DFT results

HSE predicts that a Zn atom (bonded to 5 O at 1.90 to 2.12 Å; 3.6 Å into the amorphous InGa3Zn2O8 from the interface) in a stack of a-Al2O3 on a-InGa3Zn2O8 (remark: one small model of the interface) has a net charge on Zn from ground-state IAO population analysis of 1.52 e.

HSE gives a Zn atom (bonded to 6 O at 1.93 to 2.29 Å; 0.1 Å into the amorphous Al2O3 from the interface) in a stack of a-Al2O3 on a-InGaZn4O7 (remark: one small model of the interface) a net charge on Zn from ground-state IAO population analysis of 1.56 e.

HSE gives a Zn atom (bonded to 4 O at 1.93 to 2.01 Å; 7.3 Å into the amorphous In3GaZn2O8 from the interface) in a stack of a-Al2O3 on a-In3GaZn2O8 (remark: one small model of the interface) a net charge on Zn from ground-state IAO population analysis of 1.51 e.

HSE gives a Zn atom (bonded to 1 N at 1.93 Å and 3 O at 1.99 to 2.18 Å; bonded to the added N; 2.1 Å into the amorphous InGaZnO4 from the interface) at N on O's site with added H (charge 0; 0.6 Å into the amorphous InGaZnO4 from the interface) in a stack of SiO2 on InGaZnO4 (both amorphous, model 2) (remark: one small model of the interface) a net charge on Zn from ground-state IAO population analysis of 1.48 e.

HSE gives a Zn atom (bonded to 4 O at 1.85 to 2.10 Å; 2.1 Å from the defect's centre; 1.4 Å into the amorphous HfO2 from the interface) at an O vacancy with added 2 F (charge 0; 0.8 Å into the amorphous HfO2 from the interface) in a stack of a-HfO2 on a-InGaZnO4 (remark: one small model of the interface; includes a wider rearrangement of the stack; atoms move off their sites) a net charge on Zn from ground-state IAO population analysis of 1.52 e.